Computed values

r2SCAN meta-GGA gives ordered Cu2NiSi0.5Ge0.5O5 (Cm) a mean atomic volume of 11.5 Å³ per atom.